SrPb2NpO6 (space group R3, rhombohedral) | r2SCAN+U | mean Bader basin volume (Sr) 16.6 Å³ | mean Bader basin volume (Pb) 22.8 Å³ | mean Bader basin volume (Np) 14.2 Å³ | mean Bader basin volume (O) 15.1 Å³
La2YCu2 (space group P4/mbm, tetragonal) | DFT (r2SCAN) | plasma frequency 2.92 eV | rms Fermi velocity 2.98 ×10⁵ m/s | resistivity times mean free path 18.3 ×10⁻¹⁶ Ω m² | lowest plasma frequency 2.89 eV | highest plasma frequency 2.94 eV | resistivity times mean free path along best axis 17.7 ×10⁻¹⁶ Ω m²
GaSF (space group P3m1, trigonal) | r2SCAN+rVV10 shifted to the HSE06 gap | onset of direct absorption at 1 per μm 4.56 eV | theoretical onset above band gap 0.01 eV | onset of direct absorption at 10 per μm 5.02 eV | direct absorption at 589 nm 0.00 per μm | efficiency of an ideal solar cell 0.5 μm thick by direct absorption 0.0 %
C18H11BrCl2N2O (space group P-1, triclinic) | hybrid DFT (HSE06) | theoretical least direct gap 3.34 eV | theoretical band gap with spin-orbit coupling 3.26 eV
Na3BaCa2BiSb2 (space group Amm2, orthorhombic) | r2SCAN+rVV10 | formation energy -0.95 eV per atom
La2OTe2 (space group Ibam, orthorhombic) | hybrid DFT (HSE06) | theoretical least direct gap 1.25 eV | theoretical band gap with spin-orbit coupling 0.58 eV | theoretical least direct gap with spin-orbit coupling 1.10 eV
Sc2Cr2O7 (space group C2/m) | r2SCAN+U | mean Bader charge (Sc) 2.14 e | mean Bader charge (Cr) 2.06 e | mean Bader charge (O) -1.20 e
Ag2CdSnBr6 (space group R3) | r2SCAN+rVV10 | nearest neighbours (Cd–Br) 2.75 Å | nearest neighbours (Ag–Br) 2.79 Å | nearest neighbours (Sn–Br) 2.92 Å